We ran HSE06 on the (Cl_C + Be_Si) complex in 4H-silicon carbide (P6₃mc, No. 186) (4H polytype, charge 0, spin 1/2, on the hexagonal site of C and the quasi-cubic site of Si, about C1 symmetry, nucleus: C with 4 Si at 1.83 to 1.90 Å, 1.83 Å from the atom with the most spin, the lower in isotropic coupling's size of 2 such) and found that its isotropic ¹³C hyperfine coupling a is 22.8 MHz, its axial ¹³C hyperfine coupling b (A∥ = a + 2b) is 2.33 MHz, its net spin on the atom (in its Voronoi cell) is 0.030 electrons, its net s spin on the atom (in its PAW sphere) is 0.003 electrons and its net p spin on the atom (in its PAW sphere) is 0.006 electrons.